Simulation summary

AlInPAs (I212121, #24)
functional: HSEsol
remark: doubtful: it includes the strain energy of another functional's geometry
formation energy referenced to the P-4m2 phases of In2PAs and Al2PAs: -2.112 meV per atom